Compound; Symmetry; Case; Theory; Result
A15 AuTi₃; -; copper atom occupying a titanium lattice site, substitution level 1/24; HSE06; density of states within about 0.4 eV of the Fermi level 0.637 states/eV per atom
C₄HgMnN₄Se₄; No. 1; phosphorus atom occupying a selenium lattice site, substitution level 1/8; LDA; largest spin moment on one atom 4.596 μB
HfZr3Se6; R3; -; r2SCAN; volume 23.6 Å³/atom
Cu₂Pt₇; No. 162; neutral copper vacancy defect, 27-atom host supercell; HISS; density of states within about 0.4 eV of the Fermi level 0.589 states/eV per atom